DFT results

r2SCAN meta-GGA gives monoclinic ordered HfRhSb₀.₅As₀.₅ [Pm, No. 6] a valence-band separation Ev1 − Ev2 of 0.00 eV.
r2SCAN+rVV10 gives C10H20Cl3NbO2 [P-1] a valence-band separation Ev1 − Ev2 of 0.00 eV.
r2SCAN meta-GGA predicts that tetragonal lanthanum actinium niobium oxide (LaAcNb₂O₈) [I-4, No. 82] has a valence-band separation Ev1 − Ev2 of 0.00 eV.
r2SCAN+rVV10 gives monoclinic rubidium thulium yttrium telluride (Rb₂TmYTe₄) [P2/m, No. 10] a valence-band separation Ev1 − Ev2 of 0.00 eV.
r2SCAN meta-GGA predicts that triclinic KP₂S₆Y [P-1, No. 2] has a valence-band separation Ev1 − Ev2 of 0.13 eV.
r2SCAN meta-GGA predicts that trigonal palladium iridium vanadium oxide (PdIrVO₆) [P-31c, No. 163] has a valence-band separation Ev1 − Ev2 of 0.00 eV.
r2SCAN+rVV10 predicts that RbSrTaS4 [P21/m] has a valence-band separation Ev1 − Ev2 of 0.02 eV.
r2SCAN+rVV10 predicts that monoclinic praseodymium samarium chloride (PrSmCl₃) [C2/m, No. 12] has a valence-band separation Ev1 − Ev2 of 0.22 eV.
r2SCAN meta-GGA gives ThZrF8 [P21/c] a valence-band separation Ev1 − Ev2 of 0.00 eV.
r2SCAN+rVV10 gives monoclinic Cu₂HgSe₂SiTe₂ [C2, No. 5] a valence-band separation Ev1 − Ev2 of 0.06 eV.
r2SCAN meta-GGA predicts that Li2BaSrAsP [P3m1] has a valence-band separation Ev1 − Ev2 of 0.00 eV.
r2SCAN meta-GGA predicts that trigonal ordered Rb₁.₅Li₀.₅CdH₄ [P-3m1, No. 164] has a valence-band separation Ev1 − Ev2 of 0.06 eV.
r2SCAN meta-GGA predicts that trigonal rubidium iridium lead hydride (RbIrPbH₆) [P3m1, No. 156] has a valence-band separation Ev1 − Ev2 of 0.75 eV.
r2SCAN meta-GGA predicts that orthorhombic lanthanum magnesium arsenide (LaMg₃As₃) [Pnma, No. 62] has a valence-band separation Ev1 − Ev2 of 0.09 eV.
r2SCAN meta-GGA gives wolframite-type MgMoO4 [P2/c] a valence-band separation Ev1 − Ev2 of 0.01 eV.
r2SCAN meta-GGA predicts that orthorhombic ErPS [Pnma, No. 62] has a valence-band separation Ev1 − Ev2 of 0.00 eV.
r2SCAN meta-GGA gives orthorhombic actinium magnesium tantalum nitride (AcMg₂TaN₄) [Pmn2₁, No. 31] a valence-band separation Ev1 − Ev2 of 0.00 eV.
r2SCAN+rVV10 gives tetragonal cesium yttrium telluride (CsYTe₄) [P4/nbm, No. 125] a valence-band separation Ev1 − Ev2 of 0.73 eV.
r2SCAN meta-GGA gives triclinic HNaP [P1, No. 1] a valence-band separation Ev1 − Ev2 of 0.29 eV.
r2SCAN meta-GGA predicts that orthorhombic BHN₂Sr₂ [Pnma, No. 62] has a valence-band separation Ev1 − Ev2 of 0.06 eV.
r2SCAN+rVV10 predicts that orthorhombic As₄K₂Mg₃Si [C222, No. 21] has a valence-band separation Ev1 − Ev2 of 0.23 eV.
r2SCAN meta-GGA gives rhombohedral MgCN₂ (magnesium carbodiimide) [R-3m, No. 166] a valence-band separation Ev1 − Ev2 of 0.00 eV.
r2SCAN meta-GGA predicts that Sr4(BO3)2(O2) [P-1] has a valence-band separation Ev1 − Ev2 of 0.36 eV.
r2SCAN+rVV10 gives monoclinic C₁₀H₁₀Br₂O₂ [Cc, No. 9] a valence-band separation Ev1 − Ev2 of 0.01 eV.
r2SCAN meta-GGA predicts that monoclinic ordered In₀.₅Ga₀.₅F₂ [C2/c, No. 15] has a valence-band separation Ev1 − Ev2 of 2.07 eV.
r2SCAN+rVV10 gives tetragonal As₂Ba₄Te [I4₁/amd, No. 141] a valence-band separation Ev1 − Ev2 of 0.31 eV.
r2SCAN meta-GGA gives rhombohedral CaO₆Sr₂Te [R-3, No. 148] a valence-band separation Ev1 − Ev2 of 0.08 eV.
r2SCAN meta-GGA gives tetragonal lithium ruthenium hydride (Li₃RuH₇) [P4₂/mnm, No. 136] a valence-band separation Ev1 − Ev2 of 0.00 eV.
r2SCAN meta-GGA predicts that orthorhombic F₃KO₂W [Imma, No. 74] has a valence-band separation Ev1 − Ev2 of 0.13 eV.
r2SCAN meta-GGA gives monoclinic ZrS₂ (zirconium disulphide) [P2₁/m, No. 11] a valence-band separation Ev1 − Ev2 of 0.37 eV.
r2SCAN meta-GGA predicts that PbAc3Ga5O14 [P321] has a valence-band separation Ev1 − Ev2 of 0.00 eV.
r2SCAN meta-GGA predicts that SrCa2SnH2 [Cmcm] has a valence-band separation Ev1 − Ev2 of 0.16 eV.